Calculated properties

* a single Co adatom on Cu(100) with Sn in a quarter of its top layer: transition-state theory on PBEsol with r2SCAN+rVV10's prefactor (remark: not checked against measurements; the adatom is metastable, as it's lower once it enters or rearranges the surface; the added element's arrangement is assumed; the prefactor is assumed, and may be tenfold off) rate per path of exchange with a surface atom (25 °C) 6.9e+07 s⁻¹, rate per path of exchange with a surface atom (100 °C) 6.5e+08 s⁻¹, rate per path of exchange with a surface atom (250 °C) 8.3e+09 s⁻¹, rate per path of exchange with a surface atom (400 °C) 3.4e+10 s⁻¹
* Cu monomer on Co(0001) with a quarter of the first-layer atoms replaced by Pb: transition-state theory on r2SCAN+rVV10 with RPBE's prefactor (remark: not checked against measurements; the added element's arrangement is assumed; the prefactor is assumed, and may be tenfold off) rate per path of exchange with a surface atom (25 °C) 0.0014 s⁻¹, rate per path of exchange with a surface atom (100 °C) 1.5 s⁻¹, rate per path of exchange with a surface atom (250 °C) 4600 s⁻¹, rate per path of exchange with a surface atom (400 °C) 390000 s⁻¹
* isolated Al adatom on Mo(100): transition-state theory on RPBE with PBEsol's prefactor (remark: the same calculation in r2SCAN+rVV10 missed its lab check on barriers; the prefactor is assumed, and may be tenfold off) rate per path of exchange with a surface atom (25 °C) 7.4e-11 s⁻¹, rate per path of exchange with a surface atom (100 °C) 3e-06 s⁻¹, rate per path of exchange with a surface atom (250 °C) 0.54 s⁻¹, rate per path of exchange with a surface atom (400 °C) 440 s⁻¹
* isolated Ru adatom on Ti(0001) under 3% biaxial tensile strain: transition-state theory on PBEsol (remark: not checked against measurements; the prefactor is assumed, and may be tenfold off) rate per path of exchange with a surface atom (25 °C) 0.11 s⁻¹, rate per path of exchange with a surface atom (100 °C) 54 s⁻¹, rate per path of exchange with a surface atom (250 °C) 62000 s⁻¹, rate per path of exchange with a surface atom (400 °C) 3e+06 s⁻¹
* a single Cu adatom on W(110) with Zn in a quarter of its top layer: transition-state theory on PBEsol with r2SCAN+rVV10's prefactor (remark: not checked against measurements; the added element's arrangement is assumed; the prefactor is assumed, and may be tenfold off) rate per path of exchange with a surface atom (25 °C) 7.0 s⁻¹, rate per path of exchange with a surface atom (100 °C) 1300 s⁻¹, rate per path of exchange with a surface atom (250 °C) 520000 s⁻¹, rate per path of exchange with a surface atom (400 °C) 1.4e+07 s⁻¹
* Cu monomer on Ru(0001) with a quarter of the first-layer atoms replaced by Pb: transition-state theory on RPBE with PBEsol's prefactor (remark: not checked against measurements; the added element's arrangement is assumed; the prefactor is assumed, and may be tenfold off) rate per path of exchange with a surface atom (25 °C) 0.00031 s⁻¹, rate per path of exchange with a surface atom (100 °C) 0.56 s⁻¹, rate per path of exchange with a surface atom (250 °C) 3000 s⁻¹, rate per path of exchange with a surface atom (400 °C) 340000 s⁻¹
* Rh adatom (single) on Rh(111), top layer Rh_3Si in composition: transition-state theory on RPBE with PBEsol's prefactor (remark: not checked against measurements; the added element's arrangement is assumed; the prefactor is assumed, and may be tenfold off) rate per path of exchange with a surface atom (25 °C) 0.90 s⁻¹, rate per path of exchange with a surface atom (100 °C) 300 s⁻¹, rate per path of exchange with a surface atom (250 °C) 220000 s⁻¹, rate per path of exchange with a surface atom (400 °C) 8.5e+06 s⁻¹
* isolated Mo adatom on Fe(100): transition-state theory on r2SCAN+rVV10 with RPBE's prefactor (remark: this method missed its lab check on barriers; the prefactor is assumed, and may be tenfold off) rate per path of exchange with a surface atom (25 °C) 0.43 s⁻¹, rate per path of exchange with a surface atom (100 °C) 140 s⁻¹, rate per path of exchange with a surface atom (250 °C) 100000 s⁻¹, rate per path of exchange with a surface atom (400 °C) 3.9e+06 s⁻¹
* Cu monomer on Ta(110) with a quarter of the first-layer atoms replaced by Ge: transition-state theory on r2SCAN+rVV10 (remark: not checked against measurements; a lower site may have been missed; the clean slab's structure differs between functionals; the added element's arrangement is assumed; the prefactor is assumed, and may be tenfold off) rate per path of exchange with a surface atom (25 °C) 38000 s⁻¹, rate per path of exchange with a surface atom (100 °C) 1.5e+06 s⁻¹, rate per path of exchange with a surface atom (250 °C) 1e+08 s⁻¹, rate per path of exchange with a surface atom (400 °C) 1.1e+09 s⁻¹
* Ir adatom (single) on Ir(111), top layer Ir_3Sn in composition: transition-state theory on PBEsol with r2SCAN+rVV10's prefactor (remark: not checked against measurements; the added element's arrangement is assumed; the prefactor is assumed, and may be tenfold off) rate per path of exchange with a surface atom (25 °C) 0.55 s⁻¹, rate per path of exchange with a surface atom (100 °C) 160 s⁻¹, rate per path of exchange with a surface atom (250 °C) 100000 s⁻¹, rate per path of exchange with a surface atom (400 °C) 3.7e+06 s⁻¹